r2SCAN run on Na3NO4 in Pbca finished: electron DOS effective mass = 0.53 m₀, effective density of states in the conduction band at 300 K = 9.7e+18 cm⁻³, gap to the next-higher conduction band = 1.17 eV, hole effective mass = 25 m₀, mdh* = 27 m₀, NV (300 K) = 3.5e+21 cm⁻³
r2SCAN run on monoclinic CaAsP in Pm, #6 finished: elastic tensor component C46 = 2.6 GPa